Computed values

A neutral aluminum vacancy (V<sub>Al</sub>) in ordered AlSb<sub>0.75</sub>P<sub>0.25</sub> (No. 111) (under -1% of biaxial strain in the (001) plane, 32-atom cell, from the pure elements) was studied in PET-OMat-S (machine-learned potential), where its formation enthalpy equals 2.36 eV. Within DFT (PBEsol), neutral antisite bismuth on the gallium sublattice (Bi<sub>Ga</sub>) in ordered Ga<sub>0.5</sub>Al<sub>0.5</sub>Bi (No. 156) (36-atom cell, from the pure elements) is found to have a formation enthalpy of 0.88 eV. Within LAK, a neutral oxygen vacancy (V<sub>O</sub>) (site 2 of 4) in ordered Sn<sub>0.75</sub>Ge<sub>0.25</sub>O<sub>2</sub> (No. 10) (24-atom cell, from the pure elements) (remark: doubtful: it includes the strain energy of another functional's geometry) is found to have a formation enthalpy of 4.89 eV. Within DFT (r2SCAN), neutral antisite cadmium on the magnesium sublattice (Cd<sub>Mg</sub>) in ordered Mg<sub>0.5</sub>Cd<sub>0.5</sub>Te (No. 115) (32-atom cell, from the pure elements) is found to have a formation enthalpy of 0.99 eV. A neutral Mo vacancy in A15 Mo3Si (Pm-3n) (32-atom cell, Si-rich) was studied in PET-OMat-S (machine-learned potential), where its formation enthalpy equals 1.96 eV. A neutral Tm vacancy in RbTmS2 (R-3m) (28-atom cell, from the pure elements) was studied in MACE-MPA-0 (machine-learned potential), where its formation enthalpy equals 9.10 eV. Within DFT (PBE), neutral antisite selenium on the platinum sublattice (Se<sub>Pt</sub>) in PtSeTe (No. 156) (27-atom cell, from the pure elements) (remark: doubtful: it includes the strain energy of another functional's geometry) is found to have a formation enthalpy of 1.61 eV. A neutral boron interstitial (B<sub>i</sub>) in thorium diantimonide (No. 67) (under +1.5% of biaxial strain in the (110) plane, 24-atom cell, Sb-rich) was studied in DFT (PBEsol) (remark: doubtful), where its formation enthalpy equals 1.28 eV. Within DFT (PBEsol), a neutral As-on-Mg antisite (site 1 of 7) in Mg10InAs (Amm2) (36-atom cell, from the pure elements) is found to have a formation enthalpy of -0.64 eV. A neutral hafnium vacancy (V<sub>Hf</sub>) (site 1 of 3) in Hf<sub>2</sub>TaNbC<sub>4</sub> (No. 12) (32-atom cell, from the pure elements) was studied in DFT (r2SCAN), where its formation enthalpy equals 6.52 eV. Within PET-OMat-S (machine-learned potential), a neutral manganese vacancy (V<sub>Mn</sub>) (11-fold site) in manganese(II) phosphide (No. 12) (30-atom cell, P-rich) is found to have a formation enthalpy of 0.31 eV. Neutral antisite cadmium on the tellurium sublattice (Cd<sub>Te</sub>) in ordered CdSe<sub>0.5</sub>Te<sub>0.5</sub> (No. 160) (28-atom cell, from the pure elements) was studied in DFT (PBE) (remark: doubtful: it includes the strain energy of another functional's geometry), where its formation enthalpy equals 2.63 eV.